{"formula": "low-density non-crystalline InGaZnO4 (mass density 5.24 g/cm³)", "case": "O atom (bonded to 3 Ga and 1 Zn; to 1 In, 2 Ga and 1 Zn without the defect; 3.84 Å from the defect) at an O vacancy (charge +2; the missing O was bonded to 1 Ga and 2 Zn; nearest metals Zn at 1.9 Å, Zn at 2.0 Å, Ga at 2.2 Å, Zn at 3.3 Å and Ga at 3.5 Å)", "xc": "r2SCAN", "remark": "such values missed their lab check; a learned potential made the glass", "quadrupole coupling C_Q of ¹⁷O [MHz]": 4.58, "field-gradient asymmetry η": 0.31}